Computed values

Q: What does r²SCAN+rVV10 give for HfS2 (P-3m1) with Re on 2.08% of the Hf sites (3.1×10²⁰ cm⁻³) (bulk layered crystal, periodic array of neutral dopants, at the undoped r2SCAN+rVV10 lattice, site symmetry -3m) (remark: not checked against measurements)?
A: The mean NN distance d_NN of Re is 2.462 angstrom, the Re offset from the regular lattice position is 0.00 angstrom, the mag. moment/dopant is 3 μB and the average nearest-neighbor distance of the replaced atom in the undoped crystal is 2.539 angstrom.